First-principles data

α-cristobalite SiO2(101) slab bearing 4.9 single silanols (≡Si-OH) per square nanometer of surface, band of the symmetric Ga-O stretch of OH bonded to Ga (mixed with the Ga-O stretch of O bonded to Ga and Si; one mode per cell) at the reacting site before the step Ga-O-H* + HfCl4 → Ga-O-HfCl3* + HCl (earlier: GaMe3 binds at O-H and loses Me as CH4, then H2O replaces the grafted group's Me with OH, releasing CH4 (twice)), in-plane cell area of 1.6 nm² | DFT (PBEsol) (remark: such values missed their lab check in r2SCAN+rVV10; another conformer than in r2SCAN+rVV10; less sure, as it couples to atoms that were held) | harmonic wavenumber: 574 cm-1